DFT results

Pr$_4$Rh$_7$Sb$_6$ in #229; r2SCAN meta-GGA; density: 9.40 g/cm³; energy above competing phases: 26 meV/atom; states at Fermi level: 0.52 per eV per atom
La$_2$Ni$_4$GaSi$_3$ in #99, spin polarization neglected; r2SCAN meta-GGA; density: 6.68 g/cm³; cohesive energy: 5.04 eV/atom; states at Fermi level: 0.763 per eV per atom